Calculated properties

According to r²SCAN, rhombohedral La$_{6}$MoO$_{12}$ (R$\bar{3}$, #148) has a phonon cutoff frequency of 725 cm^-1, a phonon band centre of 284 cm^-1, a T$_{D}$ derived from the average phonon frequency of 545 K, a largest frequency gap in the phonon band structure of 86 cm^-1, a zero-point energy of 52.8 meV per atom and a specific isochoric heat capacity c$_{v}$ at T = 298 K of 0.353 J/g·K.
According to r²SCAN, HfSiO4 (I41/amd) (at 600 K) has a cubic-to-harmonic force ratio in percent at classical thermal displacements of 17, a percent of heat-carrying phonon scattering due to four-phonon processes of 7 and a percentage contribution of tunneling to thermal conductivity of 5.
According to r²SCAN, orthorhombic CsLi$_{2}$BS$_{3}$ (Pnma, #62) has a B–S nearest-neighbor distance of 1.82 Å, a Li–S nearest-neighbor distance of 2.38 Å and a Cs–S nearest-neighbor distance of 3.52 Å.
At the r2SCAN+rVV10 level, SnO (Pmn21) (at 300 K) shows a κ$_{L}$ ∥ a (within one 100 nm grain) of 14 W m⁻¹ K⁻¹, a lattice thermal conductivity κ$_{L}$ of an individual 100 nm crystallite along the b axis of 1.7 W m⁻¹ K⁻¹ and a lattice thermal conductivity κ$_{L}$ of an individual 100 nm crystallite along the c axis of 3.4 W m⁻¹ K⁻¹.
At the r2SCAN+rVV10 level, KTlHgSnTe4 (I222) shows a phonon free energy F$_{ph}$(50 K) of 13 meV per atom, a phonon free energy F$_{ph}$(100 K) of 3 meV per atom, a phonon free energy F$_{ph}$(200 K) of -33 meV per atom, a phonon free energy F$_{ph}$(298 K) of -81 meV per atom, a phonon free energy F$_{ph}$(600 K) of -273 meV per atom and a phonon free energy F$_{ph}$(1000 K) of -587 meV per atom.
According to r²SCAN, monoclinic Ca$_{2}$MgPtO$_{6}$ (P2$_{1}$/c, #14) has a Ca-projected mean phonon frequency of 198 cm^-1, a Mg-projected mean phonon frequency of 321 cm^-1, a Pt-projected mean phonon frequency of 202 cm^-1 and an O-projected mean phonon frequency of 412 cm^-1.
According to r2SCAN+SOC, conduction electrons in tetragonal CaLa$_{2}$Ta$_{2}$N$_{6}$ (I4/mmm, #139) (remark: The undoped crystal's own electrons and holes change the coefficient by 10 μV/K or more up to 10¹⁹ per cm³ at 600 K and up to 10¹⁹ at 900 K, and the second set's often at heavier doping and lower temperature too. Those values hang on the gap, and on giving electrons and holes the same relaxation time. r2SCAN usually makes a gap too narrow. HSE06 gives these bands a gap of 0.78 eV) has a 600 K Seebeck coefficient when doped to 1e+18 carriers per cubic centimeter of -215 μV K⁻¹, a 600 K Seebeck coefficient when doped to 1e+19 carriers per cubic centimeter of -276 μV K⁻¹, a 600 K Seebeck coefficient when doped to 1e+20 carriers per cubic centimeter of -144 μV K⁻¹ and a 600 K Seebeck coefficient when doped to 1e+21 carriers per cubic centimeter of -51 μV K⁻¹.
At the r²SCAN level, tetragonal HfTiSnO$_{6}$ (P4$_{2}$nm, #102) shows an avg. on-site spring constant k of Hf of 336 N/m, an avg. on-site spring constant k of Ti of 293 N/m, an avg. on-site spring constant k of Sn of 401 N/m and an avg. on-site spring constant k of O of 216 N/m.